{"formula": "CoAg₃Cu₄", "sg": "Pmm2", "xc": "PET-OMat-S (machine-learned potential)", "volume [A^3/atom]": 14.0}
{"formula": "Sn4Mg4Te3Se5", "sg": "Cmm2", "xc": "rev-vdW-DF2", "volume [A^3/atom]": 30.8}
{"formula": "ordered Mg₀.₅Cd₀.₅Te₀.₂₅Se₀.₇₅", "sg": "Fmm2", "xc": "DFT-HSE06", "calculated Eg [eV]": 2.26}
{"formula": "pyrite TiO₂", "xc": "DFT-r2SCAN", "lowest photon energy hν with α ≥ 10 μm⁻¹ [eV]": 2.599, "optical reflectivity at a wavelength of 589 nm [%]": 29.60, "refractive index at 589 nm": 3.386, "k (589 nm)": 0.003, "refractive index at 193 nm": 2.327, "k (193 nm)": 1.817, "lab value": "TiO2 (phase not stated): refractive index 2.72 (powder, at 589 nm, pigment)"}
{"formula": "Pb₃CdS₄", "sg": "P4/mmm", "xc": "DFT-HSE06", "calculated Eg [eV]": 0.72}
{"formula": "Sc3CoGa3Ge2", "sg": "P-62m", "xc": "SG4", "volume [A^3/atom]": 16.3}
{"formula": "Ta₅W₂", "sg": "C2/m", "xc": "vdW-DF3-opt2", "density of states within about 0.2 eV of the Fermi energy [states/eV per atom]": 0.931}
{"formula": "TaRuCuPt", "sg": "Pmmm", "xc": "RPA@r2SCAN", "formation energy per atom [eV/atom]": -0.39}
{"formula": "Cu₃As", "sg": "Pm3̄m", "xc": "DFT-r2SCAN", "remark": "doubtful: the cell is unstable against strain in DFT", "elastic stiffness constant C11 [GPa]": 156.8, "elastic stiffness constant C12 [GPa]": 8.80, "elastic stiffness constant C44 [GPa]": -5.07}
{"formula": "Ca2Pt", "sg": "Fm-3m", "xc": "DFT-r2SCAN", "density of states within about 0.2 eV of the Fermi energy [states/eV per atom]": 0.233, "mean Fermi velocity ⟨vF⟩ [10⁵ m/s]": 4.837}
{"formula": "Mn₂RuGaN", "sg": "P4/mmm", "xc": "DFT-r2SCAN", "formation energy per atom [eV/atom]": -0.27}
{"formula": "NbRuSi", "sg": "P6̄2m", "xc": "mBEEF", "volume [A^3/atom]": 14.4}